Computed values

According to HISS, the (010) facet of MgPd<sub>4</sub>Pt [Cmmm, orthorhombic] (film thickness 11.6 Å) (remark: doubtful: it includes the strain energy of another functional's geometry) has a γ<sub>surf</sub> of 1.45 J/m².

According to DFT-HSE06, Ta<sub>Ir</sub> in fcc Ir (site fraction 1/27) has a ΔE<sub>sub</sub> of -3.17 eV.

At the DFT-r2SCAN level, the (100) facet of Ta<sub>5</sub>Ti<sub>2</sub> [I4/mmm, tetragonal] (film thickness 8.2 Å) shows a density of states within about 0.2 eV of the Fermi energy of 1.114 states/eV per atom.

According to DFT-PBEsol, La2PdGe2 [C2/m] has a Debye temperature from elastic wave velocities of 218.6 K.